Calculated properties

spinel Sc₂ZnO₄ / r2SCAN meta-GGA / magnetic moment: 0.00 μB/atom